Calculated properties

crystal  symmetry  system  method  remark  result
amorphous In-Ga-Zn-O (In:Ga:Zn = 2:3:1)  -  O atom (bonded to 2 Ga and 1 Zn at 1.81 to 2.11 Å), melt-quench model no. 3, without defects  HSE06 on r2SCAN geometries  such values missed their lab check; a learned potential made the glass  nuclear quadrupole coupling constant C_Q of ¹⁷O -4.36 MHz
amorphous In-Ga-Zn oxide (In:Ga:Zn = 1:4:1)  -  In atom (bonded to 4 O; to 5 O without the defect; 3.67 Å from the defect) at an O vacancy holding one H (charge -1; as H on metal; the missing O was bonded to 1 In and 2 Ga; nearest metals In at 1.8 Å, Ga at 1.8 Å, Ga at 2.4 Å, Ga at 3.2 Å and Ga at 3.3 Å)  r2SCAN meta-GGA  not checked against measurements; a learned potential made the glass; metals trap two of the electrons, and in HSE06 such forms are almost never as stable as charge +1; without the cell's charged background, about 0.2 eV higher per unit of positive charge; with the core hole its sign may differ  initial-state contribution to the In 1s binding energy shift from the average over In atoms in the defect-free film 0.42 eV; change in the atom's initial-state In 1s binding energy on introducing the defect -0.01 eV
Ni incorporated on an interfacial Sc lattice site in a commensurate Al3Sc(111)/Ti(0001) heterostructure  -  areal solute density 1/0.87 nm⁻², commensurate 1:4 surface cells, θ = 0°, ε(Ti) = -1.6%, -1.6%  DFT (PBEsol)  not checked against measurements; an idealized interface, with no sites tried inside the Ti  segregation energy at the most stable site, relative to a substitutional site in bulk Al3Sc (negative = favorable segregation) -1.00 eV
the aqueous cleavage of the Si-Si bond of Si(OH)3-Si(GeH3)3 (a cluster model of SiGe) by F⁻  -  3 further explicit waters, etchant at 1 mol/L, associative path  ωB97M-V/C-PCM//B3LYP-D4  this method missed its lab check  product-complex free energy at 25 °C, referenced to the free reactants -67.9 kJ mol⁻¹
amorphous In-Ga oxide (In:Ga = 3:1)  -  In atom (with a share of the trapped electrons; neighbours O at 2.14, 2.31, 2.31 and 2.45 Å; nearest metal In at 2.91 Å; 4.28 Å from the defect) at interstitial H (charge -1; as a hydroxyl; nearest metals Ga at 2.7 Å, Ga at 2.7 Å, In at 2.8 Å, In at 2.8 Å and Ga at 3.2 Å)  HSE06 on r2SCAN geometries  such values missed their lab check, which had only other elements; a learned potential made the glass; metals trap two of the electrons, and in HSE06 such forms are almost never as stable as charge +1; includes a lasting rearrangement of the glass; the sign means little, as η is near 1  indium-115 quadrupolar coupling C_Q -351 MHz; ηQ 0.98
the reaction HCOOH* → CHOH* + O* on Ir(111) precovered with 1.2 (EtCp) per nm²  -  1.61 nm² cell  harmonic transition-state theory on rev-vdW-DF2  this method missed its lab check on clean surfaces' barriers; any barrier to entering the layer is left out  log₁₀ of the reaction probability per gas-surface collision at 300 °C, without blocking by the layer -5.6
a shorted capacitor of polar (Pca21) ZrO2 (001) between W(110) electrodes  -  8 cation planes thick, bcc W strained to fit the film, abrupt single-domain model, polarization counted from cubic fluorite, with 1 O added for each outermost cation at its top interface, polarized toward the top interface  PBEsol on r2SCAN+rVV10 geometries  the same calculation in HSE06 missed its lab check  conduction-band offset from the electrode Fermi level (P away from the interface) 1.28 eV; Φn (P pointing toward the interface) 1.09 eV; depth of the valence-band maximum below the electrode Fermi level (P away from the interface) 2.56 eV; hole barrier Φh at the interface with positive bound polarization charge 2.76 eV
theta-Al2O3  -  V_O-V_O complex, net charge +1, electron spin 1/2, host O sites with 3 bonds to Al averaging 1.83 Å and 3 averaging 1.79 Å, symmetry close to C1  DD-PBE0 on HSE06 geometries  this charge is never the stable one  total spin population on the Al atoms 0.72 electrons; total spin population on the O atoms 0.28 electrons
VN  P-6m2, No. 187  Cd diffusing by the vacancy mechanism, substitutional on the V site, paired with a V vacancy, chemical potentials limited by the elemental phases or spontaneous vacancy formation, competing compounds neglected  RPBE on r2SCAN geometries  the same calculation in r2SCAN missed its lab check; a structure wasn't relaxed in its final electronic state; diffusion in real samples may be far faster  diffusion activation energy at the equilibrium vacancy concentration under V-rich conditions 5.93 eV; diffusion activation energy at the equilibrium vacancy concentration under N-rich conditions 3.98 eV
amorphous In-Ga-Zn-O (In:Ga:Zn = 3:2:1)  -  O atom (bonded to 2 In and 1 Ga; 2.84 Å from the defect) at an O vacancy holding one H (charge -1; as H on metal; the missing O was bonded to 2 In and 2 Ga; nearest metals Ga at 1.6 Å, Ga at 1.7 Å, In at 2.5 Å, In at 2.9 Å and In at 3.5 Å)  r2SCAN meta-GGA  such values missed their lab check; a learned potential made the glass; metals trap two of the electrons, and in HSE06 such forms are almost never as stable as charge +1; includes a lasting rearrangement of the glass  nuclear quadrupole coupling constant C_Q of ¹⁷O 3.61 MHz; ηQ 0.36
SiH3SiHSiH3 adsorbed on the Si-terminated TaSi2(10-12) surface pre-covered by 9.2 Cl nm⁻²  -  surface cell area 1.53 nm²  rev-vdW-DF2  this method missed its lab check on clean surfaces; the surface itself rearranges; the layer rearranges into a higher form than its reference, and a lower one may exist; an adsorbate has partly split; an adsorbed state may be short-lived; the layer has a lower arrangement that the search missed; may include a further rebuilding of the surface; the layer is metastable  E_ads − E_ads(clean surface), positive if weaker 1.91 eV
unfunctionalized (10-10) face of ZnO in the wurtzite structure  -  surface Zn atom (bonded to 3 O, and to F of the adsorbate; level with the adsorbate-free surface's top heavy atom; Zn-O 1.93 to 2.08 Å, Zn-adsorbate F 1.94 Å) beside reacted HF (split into F (on Zn) and H (on O)), at a coverage of 0.75/nm²  r2SCAN on r2SCAN+rVV10 geometries  other products may be lower  atoms-in-molecules (AIM) charge on Zn in the ground state 1.33 e; final-state partial charge on Zn from Bader analysis, including the charge of the core hole 1.92 e
W vacancy near the interface of amorphous Al2O3 on monolayer WSe2  -  depth 3.2 Å in the WSe2 monolayer from interface 2, 6 Se neighbours  TASK  one site in one model; a metastable level in HSE06; the carrier is trapped on other atoms nearby; the same calculation in HSE06 missed its lab check  thermodynamic charge transition level ε(-1/-2) relative to the valence band maximum of monolayer WSe2 1.17 eV
O2 adsorbed on Si-terminated Mo3Si(110) precovered with 17.0 O per nm²  -  1.35 nm² cell  rev-vdW-DF2  the surface itself rearranges; the layer rearranges into a lower form than its reference; an adsorbed state may be short-lived; it may split as it lands; the layer has a lower arrangement that the search missed; the search may have missed a lower arrangement of the layer; may include a further rebuilding of the surface  q_ads (Bader) -1.55 e; adsorption-induced work function change 0.55 eV; wavenumber of the stiffest harmonic adsorbate mode 842 cm-1
a-Si3N4 with 4.3 NH2 sites and 4.3 NH sites per nm² of surface  -  O atom (in a molecule with no bond to the surface; bonded to H and C; donating an H bond to O) of intact adsorbed hexafluoroacetylacetone (enol), at a coverage of 0.86/nm²  r2SCAN ΔSCF on r2SCAN+rVV10 geometries  its lab check passed, but had no case like this; one small patch, and a learned potential made the glass; the surface is metastable, as it has a lower form; at best metastable, as a reacted form is lower; less sure, as electrons probably drifted into a level that the hole pulls down; a charge-transfer final state, so the main line may lie higher  binding energy Eb of the oxygen 1s level with respect to the vacuum level of the surface without adsorbates (calibrated to one measured line) 538.13 eV
gas-phase reaction AlMeCl2(NH3) → AlMeCl2 + NH3  -  -  a collision-limit estimate on ωB97M(2)//PBE0-D3(BJ)  not checked against measurements  common logarithm of an upper bound on the high-pressure-limit rate constant in s⁻¹ at 200 °C 3.1; common logarithm of an upper bound on the high-pressure-limit rate constant in s⁻¹ at 300 °C 5.6; common logarithm of an upper bound on the high-pressure-limit rate constant in s⁻¹ at 400 °C 7.4